* 4H-SiC, C self-interstitial next to a Sc substitutional on Si ($\mathrm{C_{i}}$–$\mathrm{Sc_{Si}}$), 4H polytype, charge 0, spin 1/2, on the quasi-cubic site of Si, about Cs symmetry, nucleus: C with 3 Si at 1.81 to 1.83 Å and 1 Sc at 2.11 Å, 3.03 Å from the atom with the most spin: DD-PBE0 on HSE06 geometries isotropic HFCC for ¹³C 5.38 MHz, ¹³C anisotropic hyperfine parameter b (A∥ = a + 2b) 3.81 MHz, net spin within the atom's Voronoi cell 0.036 electrons
* diamond (C), substitutional Os impurity (OsC), charge +1, spin 1/2, about D2d symmetry, nucleus: C with 4 C at 1.51 to 1.56 Å, 2.59 Å from the atom with the most spin, mean of 8 alike: PBEsol on HSE06 geometries (remark: not a gapped ground state in this method) isotropic HFCC for ¹³C 6.40 MHz, ¹³C anisotropic hyperfine parameter b (A∥ = a + 2b) 1.07 MHz, net spin within the atom's Voronoi cell 0.007 electrons